Within r²SCAN, α-zinc diphosphide is found to have a lattice thermal conductivity in its best direction at 300 K by the Boltzmann equation in r2SCAN of 20.49 W/(m K).

Within r²SCAN, T2-Al2C2Mg [P-3m1, No. 164] is found to have a lattice thermal conductivity in its best direction at 300 K by the Boltzmann equation in r2SCAN of 21.95 W/(m K).

AlSbTeZn [R3m, No. 160] was studied in r²SCAN+rVV10, where its lattice thermal conductivity in its best direction at 300 K by the Boltzmann equation in r2SCAN equals 16.90 W/(m K).

chalcopyrite zinc silicon arsenide [I-42d, No. 122] was studied in r²SCAN, where its lattice thermal conductivity in its best direction at 300 K by the Boltzmann equation in r2SCAN equals 22.65 W/(m K).

AlTe (aluminum monotelluride) [P6_3/mmc, No. 194] was studied in r²SCAN+rVV10, where its lattice thermal conductivity in its best direction at 300 K by the Boltzmann equation in r2SCAN equals 24.10 W/(m K).

chalcopyrite copper gallium telluride (temperature: 300) was studied in r²SCAN+rVV10, where its lattice thermal conductivity in its best direction at 300 K by the Boltzmann equation in r2SCAN equals 13.16 W/(m K), its mean lattice thermal conductivity with one isotope of each element at 300 K by the Boltzmann equation in r2SCAN equals 13.41 W/(m K), its share of the heat-carrying phonons' scattering that is by four-phonon collisions at 300 K by the Boltzmann equation in r2SCAN equals 16.0 %, its free path beyond which half of the heat is carried at 300 K by the Boltzmann equation in r2SCAN equals 199.2 nm, its lattice thermal conductivity along a at 300 K by the Boltzmann equation in r2SCAN equals 13.16 W/(m K) and its lattice thermal conductivity along b at 300 K by the Boltzmann equation in r2SCAN equals 13.16 W/(m K). In the lab, CuGaTe2 (I-42d) shows a thermal conductivity of 0.064 W/(cm K) (chalcopyrite).

BaPd2S4 [P21/m] was studied in r²SCAN, where its lattice thermal conductivity in its best direction at 300 K by the Boltzmann equation in r2SCAN equals 3.69 W/(m K) and its rise in the lattice thermal conductivity in r2SCAN at 300 K with one isotope of each element equals 2.0 %.

GaPSZn [R3m, No. 160] was studied in r²SCAN, where its lattice thermal conductivity in its best direction at 300 K by the Boltzmann equation in r2SCAN equals 33.00 W/(m K) and its rise in the lattice thermal conductivity in r2SCAN at 300 K with one isotope of each element equals 4.56 %.

GeIn2Te [I-42d, No. 122] was studied in r²SCAN+rVV10, where its lattice thermal conductivity in its best direction at 300 K by the Boltzmann equation in r2SCAN equals 5.61 W/(m K).

Within r²SCAN+rVV10, the zinc aluminum telluride Zn3Al2Te6 [R3, No. 146] is found to have a lattice thermal conductivity in its best direction at 300 K by the Boltzmann equation in r2SCAN of 4.95 W/(m K).

Within r²SCAN, the barium indium fluoride BaIn2F8 [C2/m, No. 12] is found to have a lattice thermal conductivity in its best direction at 300 K by the Boltzmann equation in r2SCAN of 3.56 W/(m K).

Within r²SCAN+rVV10, orthorhombic silicon diarsenide is found to have a lattice thermal conductivity in its best direction at 300 K by the Boltzmann equation in r2SCAN of 42.80 W/(m K).